Computed values

| Compound | Symmetry | Theory | Lowest optical-branch frequency at the BZ center (negative for an imaginary mode) [cm⁻¹] |
|---|---|---|---|
| rhombohedral In5PAsSb3 | R3m | PBEsol | 24.38 |
| orthorhombic In3NPAs | Imm2 | SevenNet-0 (machine-learned potential) | 39.20 |